Calculations on Nb5Ag3 (C2/m) with r²SCAN yield a density of states within about 0.2 eV of the Fermi level of 0.802 states/eV per atom. Calculations on IrGe (Pnma) (pressure: 9 GPa) with r²SCAN yield a density of states within about 0.2 eV of the Fermi level of 0.480 states/eV per atom.